Cu2CdSiTeS3 (Cm) by DFT-r2SCAN -> one-dimensional r.m.s. amplitude of vibration of copper atoms at 0 K 0.054 Å, one-dimensional r.m.s. amplitude of vibration of cadmium atoms at 0 K 0.046 Å, one-dimensional r.m.s. amplitude of vibration of silicon atoms at 0 K 0.048 Å, one-dimensional r.m.s. amplitude of vibration of tellurium atoms at 0 K 0.038 Å, one-dimensional r.m.s. amplitude of vibration of sulfur atoms at 0 K 0.051 Å
YHf3Fe8 (R3m) by r2SCAN + spin-orbit coupling -> orbital moment of Y for c-axis magnetisation -0.008 μB
La2NbPt3Si4 (P-4m2) by DFT-r2SCAN -> elastic anisotropy (universal index) 0.06
Y2MgFe (P4/mmm) by DFT-r2SCAN -> worst-axis resistivity scaling figure of merit ρ_0 × λ 27.0 ×10⁻¹⁶ Ω m², current spin polarization 62 %
W2SeS3 (P-6m2), electrons by r2SCAN + spin-orbit coupling (remark: The undoped crystal's own electrons and holes change the coefficient by 10 μV/K or more up to 10¹⁸ per cm³ at 900 K, and the second set's often at heavier doping and lower temperature too. Those values hang on the gap, and on giving electrons and holes the same relaxation time. r2SCAN usually makes a gap too narrow. HSE06 gives these bands a gap of 1.14 eV) -> largest ratio of power factor to scattering time at 300 K 20 ×10¹⁰ W/(m K² s), largest ratio of power factor to scattering time at 600 K 51 ×10¹⁰ W/(m K² s), largest ratio of power factor to scattering time at 900 K 78 ×10¹⁰ W/(m K² s)
MgPdTeO6 (P-31c) by r2SCAN + spin-orbit coupling -> σ/τ at zero doping and T = 900 K 5.7e-05 ×10¹⁸ per Ω m s
Zr3FeAl3Sn2 (P-62m) by r2SCAN + spin-orbit coupling -> orbital moment of Fe for c-axis magnetisation 0.036 μB, iron orbital moment m_orb for S ∥ a 0.045 μB
SrGaTaO5 (C2/c), W on Ta's site by r2SCAN with HSE06 band edges -> 0–0 transition energy for hole capture starting from charge state 0 3.97 eV, Franck–Condon shift for hole capture at charge 0 1.01 eV, average phonon energy ⟨ħω⟩ for hole trapping at a defect of charge 0 90 meV, lower bound on the Huang–Rhys factor S for hole capture in charge state 0 11.2, classical energy barrier for hole capture by multiphonon emission at charge 0 2.18 eV, emission peak energy for radiative hole capture in charge state 0 2.96 eV
ScAlCO (P63mc), F_O center, in the growth that favours it most by r2SCAN with HSE06 band edges (remark: further charges may be stable) -> midgap formation energy 0.08 eV
SrCo2Ga (R-3m) by r2SCAN + spin-orbit coupling -> anisotropy constant K -0.017 MJ/m³, E_MAE -0.0042 meV per magnetic atom
Y3Pt2AgIn3 (P-62m) by DFT-r2SCAN -> principal EFG component V_zz at the Pt site 41.0 ×10²¹ V/m², EFG asymmetry parameter η at the Pt site 0.00
BaBi2O4 (C2/m), Cl on O's site, site 4i at 0.34 0 0.58 by r2SCAN+rVV10 with HSE06 band edges (remark: further charges may be stable) -> trap level E_t − E_v (+/0) 3.69 eV
FeIr2Pt (P2/m) by DFT-r2SCAN -> EFG asymmetry parameter η at the Fe site 0.13, principal EFG component V_zz at the Pt site 5.89 ×10²¹ V/m², EFG asymmetry parameter η at the Pt site 0.88
orthorhombic strontium zirconium trioxide (Pnma), Nb_Zr center, in the growth that favours it most by r2SCAN with HSE06 band edges (remark: further charges may be stable) -> midgap formation energy -1.38 eV
SrPdAu4 (F-43m) by DFT-r2SCAN -> principal EFG component V_zz at the Au site -24.5 ×10²¹ V/m², EFG asymmetry parameter η at the Au site 0.00, Au quadrupolar coupling constant C_Q (absolute value) 324 MHz, highest zero-field quadrupole resonance frequency of the Au nuclei 162 MHz
Pd12PtCu6 (R-3) by DFT-r2SCAN -> principal EFG component V_zz at the Pt site -3.82 ×10²¹ V/m², EFG asymmetry parameter η at the Pt site 0.00
CdSnSbAs (Cc) by GW (G0W0 from HSE06) -> computed E_g 0.20 eV
MgCr2Al10 (Cmcm) by DFT-r2SCAN -> Curie temperature T_C 596 K, T_MFA 815 K, Weiss temperature θ_W 815 K, spin stiffness D 586 meV Å², exchange stiffness coefficient 5.7 pJ/m
oxammite ((NH4)2C2O4·H2O) by r2SCAN+rVV10 -> square root of the a-axis mean-square displacement of O at 298 K 0.123 Å, b-axis RMS displacement of O at 298 K 0.137 Å, rms thermal displacement of O atoms parallel to c at 298 K 0.190 Å, square root of the a-axis mean-square displacement of N at 298 K 0.138 Å, b-axis RMS displacement of N at 298 K 0.132 Å, rms thermal displacement of N atoms parallel to c at 298 K 0.143 Å
Fr2RbVF6 (R-3m) by r2SCAN + spin-orbit coupling -> anisotropy constant K -0.092 MJ/m³, E_MAE -0.12 meV per magnetic atom
(O2)RhF6 (P-1) by r2SCAN+rVV10 -> elastic modulus c23 9.5 GPa
NaLiCoO3 (C2/c) by r2SCAN + spin-orbit coupling -> anisotropy constant K 1.01 MJ/m³, E_MAE 0.39 meV per magnetic atom
Sc6FeIn2 (P-62m) by DFT-r2SCAN -> Curie temperature T_C 448 K
Ti2AuC (R-3m), Au-197 Moessbauer spectrometry by DFT-r2SCAN -> quadrupole splitting (QS) at the Au site -3.08 mm/s, principal EFG component V_zz at the Au site -29.0 ×10²¹ V/m², EFG asymmetry parameter η at the Au site 0.00
Sr3Fe(CN)3 (P-3) by r2SCAN shifted to the HSE06 gap -> refractive index perpendicular to the c axis at 589 nm 3.03, refractive index along the c axis at 589 nm 1.98
Cs2Au2P2S6 (C2/m) by r2SCAN+rVV10 -> principal EFG component V_zz at the Au site -54.0 ×10²¹ V/m², EFG asymmetry parameter η at the Au site 0.07
P63/mmc InGaO3(11-20) on Pm-3m RbGeI3(100) by r2SCAN+rVV10 -> work of separation (WoS) 1.13 J/m², minimum distance across the interface d_min 2.00 Å, interface dipole Δ -2.44 eV
Sr8AgSn2 (C2/m) by DFT-r2SCAN -> mean net atomic charge of Sr from Bader analysis 1.02 e, mean net atomic charge of Ag from Bader analysis -2.87 e, mean net atomic charge of Sn from Bader analysis -2.66 e
OsGa3 (P42/mnm) by DFT-r2SCAN -> principal EFG component V_zz at the Os site -4.91 ×10²¹ V/m², EFG asymmetry parameter η at the Os site 0.10, Os quadrupolar coupling constant C_Q (absolute value) 102 MHz, highest zero-field quadrupole resonance frequency of the Os nuclei 51.1 MHz
GaSnS2 (I4/mcm) by DFT-r2SCAN -> T_vis of a 10 nm film 67 %
SrGeO3 (P-1), holes by r2SCAN + spin-orbit coupling (remark: The holes are so heavy that they may hop rather than move in bands, which the calculation assumes) -> largest ratio of power factor to scattering time at 600 K 6.0 ×10¹⁰ W/(m K² s), largest ratio of power factor to scattering time at 900 K 5.7 ×10¹⁰ W/(m K² s)
Fe3C (P6322) by r2SCAN + spin-orbit coupling -> orbital moment of Fe for c-axis magnetisation 0.065 μB, orbital moment of C for c-axis magnetisation -0.002 μB, iron orbital moment m_orb for S ∥ a 0.059 μB, carbon orbital moment m_orb for S ∥ a -0.002 μB